First-principles data

Sr3V2O8 [R-3m], (0001) surface | r2SCAN | surface energy γ 0.81 J/m2
La₂CuSb₄ [P4̄m2], (112) face | r2SCAN+rVV10 | surface energy γ 0.94 J/m2
MoCoB₂ [Pnma], (112) face | r2SCAN | surface energy γ 2.81 J/m2
V₄SiC₂ [Cmcm], (131) face | r2SCAN | surface energy γ 2.40 J/m2
Ti₄N₃ [R3̄m], (101̄7) face | r2SCAN | surface energy γ 1.73 J/m2
Y₄CoCu₃ [Pm], (102̄) face | r2SCAN | surface energy γ 1.21 J/m2
InSn2I5 [I4/mcm], (110) surface | r2SCAN+rVV10 | surface energy γ 0.25 J/m2
Sc₃ZrO [R3m], (101̄4) face | r2SCAN | surface energy γ 1.36 J/m2
MgP4 [P21/c], (111) surface | r2SCAN (remark: may be polar) | surface energy γ 0.82 J/m2
Ba2CdAsP [Cmc21], (011) surface | r2SCAN | surface energy γ 0.62 J/m2
Mo₃B [Cmcm], (130) face | r2SCAN | surface energy γ 2.99 J/m2
Zn₂Ti₃O₈ [P6₃mc], (0001) face | r2SCAN+U (remark: may be polar) | surface energy γ 0.89 J/m2
Ca2AlNbO6 [P21/c], (11-1) surface | r2SCAN | surface energy γ 1.41 J/m2
CaBiTaO₅ [Pbca], (021) face | r2SCAN | surface energy γ 0.73 J/m2
Ti₂NbO₆ [P3̄1m], (21̄1̄1) face | r2SCAN | surface energy γ 0.96 J/m2
In₁₁S₁₆ [P4̄m2], (111) face | r2SCAN | surface energy γ 0.35 J/m2
Nb2Mn3Al [P63/mmc], (11-23) surface | r2SCAN | surface energy γ 2.39 J/m2
MnP-type NiSi [Pnma], (011) surface, no spin | PBEsol | surface energy γ 1.89 J/m2
Nb₅Bi [Cmmm], (131) face | r2SCAN | surface energy γ 1.70 J/m2
PbNiF₆ [R3̄], (011̄5) face | r2SCAN+U | surface energy γ 0.56 J/m2
Ti₂AlSi₃ [Amm2], (001) face | r2SCAN | surface energy γ 1.64 J/m2
CdIn3Sb3Te [R3m], (02-21) surface | r2SCAN+rVV10 (remark: may be polar) | surface energy γ 0.57 J/m2
AgIn₂AsS₂ [Cc], (331̄) face | r2SCAN | surface energy γ 0.49 J/m2
Zr₅O₂ [C2/c], (100) face | r2SCAN | surface energy γ 1.89 J/m2